DFT results

According to MACE-MPA-0 (machine-learned potential), a neutral P vacancy (site 3 of 3) in Tc2P3 in C2/m (30-atom cell, P-rich) has a formation energy of 1.92 eV.

According to r2SCAN+rVV10+SOC, a neutral C vacancy (next to 3 Nb and 3 Ti) in Ta2Nb2TiC5 in R3m (40-atom cell, from the pure elements) (remark: doubtful: it includes the strain energy of another functional's geometry) has a formation energy of 0.94 eV.